First-principles data

Q: What does ωB97M-V//ωB97X-D3(BJ) give for gaseous Mo(OMe)3 (name: trimethoxomolybdenum)?
A: The Mo 4d share of the extra electron's orbital in the relaxed anion is 56 %, the Mo 5s share of the extra electron's orbital in the relaxed anion is 38 % and the root-mean-square radius of the extra electron's orbital in the relaxed anion is 2.1 Å.

Task: estimate the r2SCAN result for the coherent twin boundary on (111) in Si (Fd-3m) (normal strain of +3% across the plane (positive = tensile), σ⊥ held at the resulting value and its work included) (remark: not checked against measurements).
Answer: fault energy 10.0 mJ/m²

Q: What does rev-vdW-DF2 give for HfBr4 adsorbed on W(110)-(2×1)-O with 0.5 ML O in threefold hollows (molecular adsorbate, areal density 0.88 nm⁻²) (remark: not checked against measurements; partly dissociated, with a bond stretched by over 18%)?
A: The adsorption energy (negative if bound) is -2.33 eV.

Task: estimate the LAK on r²SCAN geometries result for an O atom (neighbours Ga at 1.86 Å (which has 4 O), Ga at 2.14 Å (5 O), In at 2.25 Å (4 O), In at 2.52 Å (4 O); 2.91 Å from the defect) at an O vacancy (charge +1; the missing O was bonded to 2 In, 1 Ga and 1 Zn; nearest metals In at 2.0 Å, In at 2.0 Å, Ga at 2.2 Å, Zn at 2.5 Å and Zn at 3.6 Å) in amorphous In-Ga-Zn oxide (In:Ga:Zn = 1:3:2) (remark: not checked against measurements; a learned potential made the glass; this form is never the stable one in HSE06).
Answer: isotropic ¹⁷O hyperfine coupling -153 MHz, principal ¹⁷O hyperfine value (smallest in size) -141 MHz, principal ¹⁷O hyperfine value (middle in size) -142 MHz and principal ¹⁷O hyperfine value (largest in size) -177 MHz

Q: What does transition-state theory with Eckart tunneling on PBE0-D3(BJ)//ωB97X-D3(BJ) give for the gas-phase protolysis Pt(CH3)2(cod) + HI → Pt(CH3)(cod)I + CH4 (cod: 1,5-cyclooctadiene) (remark: the same calculation in ωB97M-V missed its lab check on rates)?
A: The log10 of the rate constant in cm³ molecule⁻¹ s⁻¹ (100 °C, high-pressure limit) is -15.1, the log10 of the rate constant in cm³ molecule⁻¹ s⁻¹ (200 °C, high-pressure limit) is -14.9, the log10 of the rate constant in cm³ molecule⁻¹ s⁻¹ (300 °C, high-pressure limit) is -14.7 and the log10 of the rate constant in cm³ molecule⁻¹ s⁻¹ (400 °C, high-pressure limit) is -14.6.

Task: estimate the RPBE//rev-vdW-DF2 result for the reaction AlH2(acac)* → AlH2* + acac* on Al-terminated RuAl(100) (acac: acetylacetonate) (remark: an earlier saddle may be higher).
Answer: activation barrier from the adsorbed reactant 1.11 eV and energy of the transition state relative to the gas-phase reactant -0.33 eV

Q: What does r²SCAN ΔSCF on r²SCAN+rVV10 geometries give for an O atom (in C6H20HfN3O3Zr; bonded to H, Zr and Hf) of the adsorbed product of the step Zr-O-H* + Hf(NMe2)4 → Zr-O-Hf(NMe2)3* + HNMe2 (earlier: ZrCl4 binds at O-H and loses Cl as HCl, then H2O replaces the grafted group's Cl with OH, releasing HCl (three times)) on silanol-terminated SiO2 (α-cristobalite, (101) face) with 4.9 single ≡Si–OH sites per nm² (adsorption density 0.61 nm⁻²) (remark: not checked against measurements; the product may have lower forms)?
A: The core-level O 1s binding-energy shift (relative to O bonded to 2 H in gaseous H2O) is -2.22 eV, the initial-state part of the O 1s shift (relative to O bonded to 2 H in gaseous H2O) is 0.58 eV and the final-state (screening) part of the O 1s shift (relative to O bonded to 2 H in gaseous H2O) is -2.80 eV.

Task: estimate the PBE0-D3(BJ)//ωB97X-D3(BJ) result for gaseous GeBrI (name: bromoiodogermylene) (remark: not checked against measurements; probably a little low, as the bonds to iodine come out too short).
Answer: vertical electron affinity 1.52 eV and anion vertical detachment energy 1.89 eV

Q: What does r2SCAN give for polar orthorhombic (Pca21) ZrO2 with Sc on 6.25% of the cation sites and compensating vacancies on 1.56% of the O sites ((001)-oriented film, ε = -3% (biaxial), one Zr30Sc2O63 special quasirandom structure, monodomain, x1 along the long cell axis, x3 along P referenced to fluorite) (remark: not checked against measurements)?
A: The elastic constant C44 is 83 GPa, the elastic constant C55 is 93 GPa and the elastic constant C66 is 136 GPa.

Q: What does ωB97M-V//ωB97X-D3(BJ) give for the IrFCl2 + Cl⁻ channel of DEA to gaseous IrFCl3 (remark: not checked against measurements)?
A: The thermochemical threshold energy at 0 K is -1.32 eV.

Q: What does DD-PBE0 on HSE06 geometries give for Va_Si–B_Ge in zincblende Si0.5Ge0.5 (an ordered alloy, charge 0, spin 1/2, about Cs symmetry, nucleus: Ge with 3 Si at 2.41 to 2.48 Å, 3.69 Å from the atom with the most spin, mean of 2 alike) (remark: rough, as it's sensitive to the k-mesh; the isotropic part lacks core polarization)?
A: The isotropic ⁷³Ge hyperfine coupling a is -32.4 MHz and the axial ⁷³Ge hyperfine coupling b (A∥ = a + 2b) is -2.01 MHz.

Q: What does optB88-vdW//rev-vdW-DF2 give for decomposition of adsorbed Al(CH3)3 to adsorbed Al(CH3)2 and adsorbed CH3 on Rh(111) with 6.0 preadsorbed Cl atoms per nm² (surface cell area 1.01 nm²) (remark: the same calculation in rev-vdW-DF2 missed its lab check on clean surfaces' barriers; the layer rearranges into a higher form than its reference, and a lower one may exist)?
A: The activation barrier from the adsorbed reactant is 0.03 eV, the energy of the transition state relative to the gas-phase reactant is -1.55 eV and the energy of the transition state less that on the clean surface, both relative to the gas is 0.60 eV.